Simulation summary

surface reaction HfBr4* + SiH3* → HfBr3* + SiH3Br* on the Si-terminated HfSi(210) surface (axes b < c < a)
functional: harmonic transition-state theory on rev-vdW-DF2
remark: this method missed its lab check on barriers; close to its periodic image, so may depend on the cell's size; a lower minimum lies just before the saddle
log10(kf/s⁻¹) at 200 °C, per site at unit coverages: -1.8
log10(kf/s⁻¹) at 300 °C, per site at unit coverages: 0.8
log10(kf/s⁻¹) at 400 °C, per site at unit coverages: 2.7

elementary step CH4* → CH3* + H* on CoAl(110) (Al/Co termination, AlCl precoverage 4.4 nm⁻²), periodic surface cell of 0.91 square nanometres
functional: harmonic transition-state theory on rev-vdW-DF2
remark: this method missed its lab check on clean surfaces' barriers; the program warned about an electronic state
log10 k_fwd (s⁻¹) at 200 °C: 5.4
log10 k_fwd (s⁻¹) at 300 °C: 6.3
log10 k_fwd (s⁻¹) at 400 °C: 6.9

the reaction Rh(acac)(cod)* → Rh(cyclo[CH2CH2CHCHCH2CHCHCH])(acac)* + H* on Rh(211) precovered with 7.9 NH per nm², 1.78 nm² cell, acac: acetylacetonate, cod: 1,5-cyclooctadiene
functional: harmonic transition-state theory on r2SCAN+rVV10//rev-vdW-DF2
remark: the same calculation in rev-vdW-DF2 missed its lab check on clean surfaces' barriers; the surface itself rearranges; the slab's lower magnetic state isn't used; may be too fast, as any rise to the separated fragments isn't counted
log10 k_fwd (s⁻¹) at 200 °C: -0.3
log10 k_fwd (s⁻¹) at 300 °C: 2.0
log10 k_fwd (s⁻¹) at 400 °C: 3.6

the reaction CH3CH(CH3)OH* → CH3C(CH3)OH* + H* on Ru(0001) precovered with 11.8 F per nm², 1.02 nm² cell
functional: harmonic transition-state theory on optB88-vdW//rev-vdW-DF2
remark: the same calculation in rev-vdW-DF2 missed its lab check on clean surfaces' barriers; the barrier may be too high, as the path starts above the reactants' lowest state; the barrier may be too low, as DFT didn't follow the whole path; may be too fast, as any rise to the separated fragments isn't counted
log10 k_fwd (s⁻¹) at 200 °C: -0.5
log10 k_fwd (s⁻¹) at 300 °C: 1.9
log10 k_fwd (s⁻¹) at 400 °C: 3.6

dissociation of adsorbed HCHO into adsorbed HCO and H on Cl-precovered Ir(111) (7.8 Cl atoms per nm²), periodic surface cell of 1.03 square nanometres
functional: harmonic transition-state theory on optB88-vdW//rev-vdW-DF2
remark: the same calculation in rev-vdW-DF2 missed its lab check on clean surfaces' barriers; the layer rearranges into a higher form than its reference, and a lower one may exist; an adsorbed state may be short-lived; the search may have missed a lower arrangement of the layer
log10 k_fwd (s⁻¹) at 200 °C: 9.5
log10 k_fwd (s⁻¹) at 300 °C: 10.0
log10 k_fwd (s⁻¹) at 400 °C: 10.4

MoSi2(110) surface step MoO2Br2(a) → MoO2Br(a) + Br(a) (tetragonal phase, Mo/Si-terminated)
functional: harmonic transition-state theory on RPBE//rev-vdW-DF2
remark: it probably has a faster way to split
log10 k_fwd (s⁻¹) at 200 °C: 11.1
log10 k_fwd (s⁻¹) at 300 °C: 11.4
log10 k_fwd (s⁻¹) at 400 °C: 11.7
lg(k_rev/s⁻¹) at 300 °C, site-normalised, unit coverages: 9.8
log10 of the reaction probability per incident gas molecule at 300 °C: 0.0

the reaction Si2Cl6* → 2 SiCl3* on Si-terminated CoSi2(111) precovered with 3.6 CO per nm², 1.12 nm² cell
functional: harmonic transition-state theory on rev-vdW-DF2
remark: this method missed its lab check on clean surfaces' barriers; only an estimate, as no saddle converged; may be too fast, as any rise to the separated fragments isn't counted
log10 k_fwd (s⁻¹) at 200 °C: 2.0
log10 k_fwd (s⁻¹) at 300 °C: 3.8
log10 k_fwd (s⁻¹) at 400 °C: 5.1
log10 of the reactive sticking probability at 300 °C, assuming no blocking by the layer: -8.1

reaction AlCl3* → AlCl2* + Cl* on Al-terminated γ-TiAl(110) precovered with 8.8 Cl per nm², periodic surface cell of 1.37 square nanometres
functional: harmonic transition-state theory on RPBE//rev-vdW-DF2
remark: the surface itself rearranges; the layer rearranges into a higher form than its reference, and a lower one may exist; an adsorbed state may be short-lived; the layer has a lower arrangement that the search missed; the search may have missed a lower arrangement of the layer; may include a further rebuilding of the surface; the layer is metastable; only an estimate, as no saddle converged; may be too fast, as any rise to the separated fragments isn't counted; the reactant is unbound in this method, so this means little
log10 k_fwd (s⁻¹) at 200 °C: -0.3
log10 k_fwd (s⁻¹) at 300 °C: 2.0
log10 k_fwd (s⁻¹) at 400 °C: 3.6

Al(CH2CHCH2)* → Al* + CH2CHCH2* on the Al-terminated NiAl(100) surface
functional: harmonic transition-state theory on rev-vdW-DF2
remark: this method missed its lab check on barriers; the saddle has no imaginary mode on a rigid slab; the barrier may be too low, as DFT didn't follow the whole path
log10 k_fwd (s⁻¹) at 200 °C: 10.0
log10 k_fwd (s⁻¹) at 300 °C: 10.7
log10 k_fwd (s⁻¹) at 400 °C: 11.2
lg(k_rev/s⁻¹) at 300 °C, site-normalised, unit coverages: 3.4

reaction Mo(CH2CHCH2)Cp(CO)2* → Mo(cyclo[CCHCHCHCH])(CH2CHCH2)(CO)2* + H* on Mo(321) precovered with 6.6 CO per nm², periodic surface cell of 1.67 square nanometres
functional: harmonic transition-state theory on rev-vdW-DF2
remark: this method missed its lab check on clean surfaces' barriers; an adsorbate's ring lies on the surface, and has nearly left its metal; the barrier may be far too high, as the path may not begin at the reactant's lowest pose; the barrier may be too low, as DFT didn't follow the whole path; may be too fast, as any rise to the separated fragments isn't counted
log10 k_fwd (s⁻¹) at 200 °C: -2.7
log10 k_fwd (s⁻¹) at 300 °C: 0.2
log10 k_fwd (s⁻¹) at 400 °C: 2.3

reaction Ni(cyclo[CCHCHCHCH])(NO)* → Ni(NO)* + cyclo[CCHCHCHCH]* on Ni/Si-terminated NiSi(010) (axes b < a < c)
functional: harmonic transition-state theory on RPBE//rev-vdW-DF2
remark: an adsorbate's ring lies on the surface, and has nearly left its metal
log10 k_fwd (s⁻¹) at 200 °C: 11.8
log10 k_fwd (s⁻¹) at 300 °C: 12.0
log10 k_fwd (s⁻¹) at 400 °C: 12.0

splitting of chemisorbed COH into adsorbed CO and a hydrogen adatom on Al-terminated Ni2Al3(10-11)
functional: harmonic transition-state theory on r2SCAN+rVV10//rev-vdW-DF2
remark: the same calculation in rev-vdW-DF2 missed its lab check on barriers
log10 k_fwd (s⁻¹) at 200 °C: 0.2
log10 k_fwd (s⁻¹) at 300 °C: 2.3
log10 k_fwd (s⁻¹) at 400 °C: 3.8
lg(k_rev/s⁻¹) at 300 °C, site-normalised, unit coverages: -4.1

bond scission of adsorbed SiF3N(CH3)2 that gives N(CH3)2* and SiF3* on the Si-terminated (110) surface of Mo5Si3
functional: harmonic transition-state theory on r2SCAN+rVV10//rev-vdW-DF2
remark: the same calculation in rev-vdW-DF2 missed its lab check on barriers; DFT didn't follow the whole path
log10 k_fwd (s⁻¹) at 200 °C: 7.7
log10 k_fwd (s⁻¹) at 300 °C: 8.3
log10 k_fwd (s⁻¹) at 400 °C: 8.7
lg(k_rev/s⁻¹) at 300 °C, site-normalised, unit coverages: 0.2
log10 of the reaction probability per incident gas molecule at 300 °C: -4.1

surface step AlH3F* + RuF4* → RuHF4* + AlH2F* on the Al/Ru-terminated (110) face of RuAl
functional: harmonic transition-state theory on RPBE//rev-vdW-DF2
remark: the path may rise further; only an estimate, as no saddle converged; further bonds break past the saddle
log10(kf/s⁻¹) at 200 °C, per site at unit coverages: 11.4
log10(kf/s⁻¹) at 300 °C, per site at unit coverages: 11.7
log10(kf/s⁻¹) at 400 °C, per site at unit coverages: 11.9
lg(k_rev/s⁻¹) at 300 °C, site-normalised, unit coverages: 6.5

reaction Cu(Me-amd)* + H* → Cu* + HMe-amd* on Al-terminated θ-CuAl2(001) precovered with 16.4 H per nm², 1.46 nm² cell, HMe-amd: N,N'-dimethylacetamidine, Me-amd: N,N'-dimethylacetamidinate
functional: harmonic transition-state theory on optB88-vdW//rev-vdW-DF2
remark: the same calculation in rev-vdW-DF2 missed its lab check on clean surfaces' barriers; the surface itself rearranges; the layer rearranges into a higher form than its reference, and a lower one may exist; an adsorbed state may be short-lived; it may split as it lands; the barrier may be too high, as the path starts above the reactants' lowest state; the search may have missed a lower arrangement of the layer; may include a further rebuilding of the surface; a lower path, on which other bonds change too, may exist; the barrier may be too low, as DFT didn't follow the whole path; DFT didn't follow the whole path; may be too fast, as any rise to the separated fragments isn't counted
log10(kf/s⁻¹) at 200 °C, per site at unit coverages: -14.3
log10(kf/s⁻¹) at 300 °C, per site at unit coverages: -9.4
log10(kf/s⁻¹) at 400 °C, per site at unit coverages: -6.0

dissociation of adsorbed Al(CH3)Br into Al(CH3)* and Br* on Al-terminated ZrAl3(110) (D0₂₃ structure)
functional: harmonic transition-state theory on optB88-vdW//rev-vdW-DF2
remark: the same calculation in rev-vdW-DF2 missed its lab check on barriers
log10 k_fwd (s⁻¹) at 200 °C: 11.7
log10 k_fwd (s⁻¹) at 300 °C: 11.8
log10 k_fwd (s⁻¹) at 400 °C: 11.9
lg(k_rev/s⁻¹) at 300 °C, site-normalised, unit coverages: 11.1